Calculated properties

Task: estimate the MACE-MPA-0+D3(BJ) (machine-learned potential) result for GaSiO₃ (space group P3̄1m).
Answer: VRH shear modulus G 65.26 GPa, modulus of elasticity (Hill average) 170.3 GPa, elastic constant C11 333.2 GPa, elastic constant C12 109.1 GPa, elastic constant C13 63.40 GPa and elastic constant C33 214.7 GPa

Task: estimate the GFN1-xTB (tight binding) result for InAl₃P₃Bi (space group P3m1) (under 3 GPa pressure).
Answer: cell volume per atom 24.7 Å³/atom

Q: What does PBEsol give for hexagonal close-packed Ti (+2% uniaxial deformation along [0001], cell otherwise fixed)?
A: The ⟨d_NN⟩ is 2.877 Å, the minimum first-shell distance around Ti is 2.877 Å and the maximum first-shell Ti–neighbour separation r_max is 2.902 Å.

Task: estimate the rev-vdW-DF2 result for La₂Rh₄NiPdB₂ (space group I4/mmm).
Answer: density of states within about 0.2 eV of the Fermi energy 0.166 states/eV per atom

Task: estimate the r²SCAN+SOC result for BaAuSi₃ (space group I4mm).
Answer: cell volume per atom 20.6 Å³/atom

Task: estimate the MACE-MPA-0 (machine-learned potential) result for SrPdAuSi₂ (space group I4̄m2) (uniaxially strained by -2.4% along [110]).
Answer: strain-induced change in total energy 2.532 meV per atom and stress along the uniaxial loading direction (positive for tension) -1.776 GPa

Task: estimate the HSE06 result for In5N4P (space group R3m) (-2.25% uniaxial strain along [0001], other dimensions held).
Answer: density of states within about 0.2 eV of the Fermi energy 0.058 states/eV per atom, strain-induced change in total energy 6.257 meV per atom and stress along the uniaxial loading direction (positive for tension) -5.228 GPa

Task: estimate the r2SCAN result for YGa₃ (space group Pm3̄m) (using the YAl₃ cell parameters).
Answer: ⟨d_NN⟩ 2.998 Å and mean bond length between the Ga site and its 12 nearest neighbours 2.998 Å